Simulation summary

- cubic spinel zinc thioaluminate: r²SCAN+rVV10 formation enthalpy -1.23 eV per atom